When a neutral vacant F site in KBe2BO3F2 in R32, no. 155 (36-atom host supercell) is calculated with PBEsol, the average outward displacement of the defect's nearest neighbors is 0.078 angstrom and the max. displacement of host atoms is 0.078 angstrom.
When a neutral vacant Al site (next to 1 As and 3 Bi) in GaAl3As3Bi in R3m, no. 160 (32-atom host supercell) is calculated with r2SCAN, the average outward displacement of the defect's nearest neighbors is -0.296 angstrom and the max. displacement of host atoms is 0.360 angstrom.
When a neutral Al-on-In antisite in ScIn2AlN4 in C2/m (32-atom cell) is calculated with PBEsol, the average outward displacement of the defect's nearest neighbors is -0.146 angstrom and the max. displacement of host atoms is 0.298 angstrom.
When a neutral Ru-on-Cu antisite defect in barium copper ruthenium arsenide (BaCuRuAs2) in I-4m2, no. 119 (25-atom host supercell) is calculated with PBE, the average outward displacement of the defect's nearest neighbors is -0.022 angstrom and the max. displacement of host atoms is 0.051 angstrom.
When a neutral As-on-P antisite in In4PAs3 in I-42m (32-atom cell) is calculated with PBE, the average outward displacement of the defect's nearest neighbors is 0.065 angstrom and the max. displacement of host atoms is 0.065 angstrom.
We ran r2SCAN on a neutral Ta-on-Sc antisite defect in wolframite-type ScTaO4 in P2/c, no. 13 (24-atom host supercell) and found that its average outward displacement of the defect's nearest neighbors is -0.038 angstrom and its max. displacement of host atoms is 0.078 angstrom.
We ran PBEsol on a neutral vacant Si site (site 3 of 3) in ordered Ge1.5Si1.5N4 in Pm, no. 6 (28-atom host supercell) and found that its average outward displacement of the defect's nearest neighbors is 0.084 angstrom and its max. displacement of host atoms is 0.208 angstrom.
We ran PBEsol on a neutral B-on-Co antisite defect (next to 3 B) in cobalt boride (Co23B6) in Fm-3m, no. 225 (29-atom host supercell) and found that its average outward displacement of the defect's nearest neighbors is -0.003 angstrom and its max. displacement of host atoms is 0.431 angstrom.
When a neutral vacant Sr site in ordered SrHf0.5Ti0.5O3 in I4/m, no. 87 (40-atom host supercell) is calculated with PBEsol, the average outward displacement of the defect's nearest neighbors is 0.112 angstrom and the max. displacement of host atoms is 0.232 angstrom.
We ran PBEsol on a neutral vacant Ti site (site 2 of 3) in zirconium titanium nitride (ZrTi5N6) in C2/m, no. 12 (36-atom host supercell) and found that its average outward displacement of the defect's nearest neighbors is 0.072 angstrom and its max. displacement of host atoms is 0.125 angstrom.
We ran PBE on a neutral As-on-In antisite defect (site 3 of 3) in In3Al3PAs5 in P3m1, no. 156 (36-atom host supercell) and found that its average outward displacement of the defect's nearest neighbors is -0.001 angstrom and its max. displacement of host atoms is 0.090 angstrom.
When a neutral Hf vacancy in HfTiN2 in P4/mmm (32-atom cell) is calculated with r2SCAN, the average outward displacement of the defect's nearest neighbors is 0.033 angstrom and the max. displacement of host atoms is 0.111 angstrom.
When a neutral Sn-on-Ag antisite defect in Heusler LiAg2Sn (32-atom host supercell) is calculated with PBEsol, the average outward displacement of the defect's nearest neighbors is 0.103 angstrom and the max. displacement of host atoms is 0.304 angstrom.
When a neutral vacant Ba site in barium sulfide (BaS2) in C2/c, no. 15 (24-atom host supercell) is calculated with r2SCAN, the average outward displacement of the defect's nearest neighbors is 0.037 angstrom and the max. displacement of host atoms is 0.144 angstrom.
We ran PBE on a neutral vacant In site in HgAlInS2Se2 in C2, no. 5 (35-atom host supercell) and found that its average outward displacement of the defect's nearest neighbors is -0.580 angstrom and its max. displacement of host atoms is 1.033 angstrom.
When a neutral vacant In site (site 2 of 2) in In2Al5AsSb6 in P1, no. 1 (28-atom host supercell) is calculated with PBEsol, the average outward displacement of the defect's nearest neighbors is -0.454 angstrom and the max. displacement of host atoms is 0.520 angstrom.
We ran r2SCAN on a neutral Ti-on-Ta antisite defect in Ti-Ta-Re compound TiTaRe2 in Fm-3m, no. 225 (32-atom host supercell) and found that its average outward displacement of the defect's nearest neighbors is -0.006 angstrom and its max. displacement of host atoms is 0.017 angstrom.
We ran PBE on a neutral S-on-Se antisite defect (site 4 of 4) in ordered CdS0.5Se0.5 in Pm, no. 6 (32-atom host supercell) and found that its average outward displacement of the defect's nearest neighbors is -0.084 angstrom and its max. displacement of host atoms is 0.098 angstrom.
When a neutral Cd-on-Sn antisite defect in cadmium tin fluoride (CdSnF6) in R-3, no. 148 ((0001)-oriented, in-plane biaxial strain of +1.2%, supercell size 32 atoms) is calculated with PBEsol, the average outward displacement of the defect's nearest neighbors is 0.106 angstrom and the max. displacement of host atoms is 0.107 angstrom.
We ran PBEsol on a neutral Ru-on-Si antisite defect in B20 RuSi (32-atom host supercell) and found that its average outward displacement of the defect's nearest neighbors is -0.006 angstrom and its max. displacement of host atoms is 0.255 angstrom.
When a neutral vacant As site (site 1 of 4) in ordered Ga0.5Al0.5As in Cm, no. 8 (-0.8% biaxial strain in the (100) plane (hexagonal {0001}), 32-atom supercell) is calculated with PBEsol, the average outward displacement of the defect's nearest neighbors is -0.179 angstrom and the max. displacement of host atoms is 0.548 angstrom.
We ran PBEsol on a neutral vacant Ru site (10-fold site) in Ru-Ga compound Ru3Ga4 in P-1, no. 2 (35-atom host supercell) and found that its average outward displacement of the defect's nearest neighbors is -0.121 angstrom and its max. displacement of host atoms is 0.782 angstrom.
When a neutral As-on-In antisite (site 4 of 4) in In7As6Sb in I-4m2 (28-atom cell) is calculated with r2SCAN, the average outward displacement of the defect's nearest neighbors is -0.021 angstrom and the max. displacement of host atoms is 0.057 angstrom.
When a neutral vacant Zn site in zinc scandium gallium oxide (ZnScGaO4) in R3m, no. 160 (28-atom host supercell) is calculated with PBEsol, the average outward displacement of the defect's nearest neighbors is 0.166 angstrom and the max. displacement of host atoms is 0.191 angstrom.